Calculated properties

We ran r2SCAN on an O atom (bonded to 1 In, 1 Ga and 1 Zn; to 1 In, 2 Ga and 1 Zn without the defect; 3.31 Å from the defect) at interstitial H (charge +1; as a hydroxyl; nearest metals In at 2.6 Å, In at 2.6 Å, Zn at 3.7 Å, Zn at 3.7 Å and Zn at 3.8 Å) in low-density a-InGaZnO₄ (ρ = 4.75 g/cm³) (remark: such values missed their lab check; a learned potential made the glass; the sign means little, as η is near 1) and found that its ¹⁷O QCC (C_Q) is -5.58 MHz and its asymmetry ηQ of the quadrupole coupling tensor is 0.98.